crystal, space group, system, theory, remark, result
hafnium vanadium carbide (Hf2VC3), I4/mmm, "(110)-oriented surface, 9.0 Å film", r²SCAN+SOC, -, workfunction 3.72 eV
Be2GeSiP4, I-4, -, MACE-MPA-0+D3(BJ) (machine-learned potential), -, heat of formation -0.33 eV atom⁻¹
intermetallic CuRhCo12Pd2, Imm2, -, DFT (PBEsol), -, volume 11.3 Å³ per atom
PbSrK2Ge2O7, P3, -, DFT (r2SCAN), -, CBM effective mass 3.31 m_0
Sb8Te3, C2/m, "neutral N interstitial, 33-atom cell, Sb-rich", r²SCAN+D4, doubtful: it includes the strain energy of another functional's geometry, formation enthalpy 2.42 eV
Y3Ca3P3TeS2, Cm, -, AM05, doubtful, CBM effective mass 0.31 m_0
potassium copper chloride (KCuCl2), R-3m, "(10-10)-oriented surface, 9.8 Å film", hybrid DFT (HSE06), -, theoretical band gap 2.46 eV
MgScInS4, Imma, "Se substituting for S (next to 1 In, 2 Mg and 1 Sc), 1 in 16", PET-OMat-S (machine-learned potential), -, substitution energy E_sub 0.36 eV